| formula | symmetry | method | result |
|---|---|---|---|
| LiPdCrF6 | P42nm | r²SCAN+U | max. atomic moment 2.39 μ_B; magnetic polarization J 0.11 T; energy by which FM order is favored over the best competing order -30 meV per magnetic atom |
| Ba3TiO5 | I4/mcm, No. 140 | HSE | calculated electronic band gap 4.17 eV |
| antiperovskite Mn3AgN | - | r²SCAN | magnetization M 2.19 Bohr magnetons per atom |
| AgCo2F6 | P1, No. 1 | r²SCAN+U | calculated electronic band gap 1.00 eV |
| disodium hexabromoplatinate (Na2PtBr6) | P-31m, No. 162 | r²SCAN | calculated electronic band gap 1.32 eV |
| Rb2Pt7 | P-3m1, No. 164 | r²SCAN | ΔH_f 0.18 eV per atom |
| calcite-type chromium orthoborate | - | r²SCAN | magnetization M 0.00 Bohr magnetons per atom |
| strontium calcium orthosilicate (SrCaSiO4) | P2_1/c, No. 14 | HSE | magnetization M 0.00 Bohr magnetons per atom |